Simulation summary

bare RuAl(110), Br atom (bonded to 2 Ru and Al of the surface) of reacted HBr (split into Br (on Al and Ru) and H (on Ru)), coverage 1.00 per nm² | r2SCAN+rVV10 (remark: other products may be lower) | Br(adsorbate)-Ru(surface) bond distance 2.58 angstrom | Br(adsorbate)-Al(surface) bond distance 2.72 angstrom | Δz above the uppermost heavy atom of the adsorbate-free surface 2.1 angstrom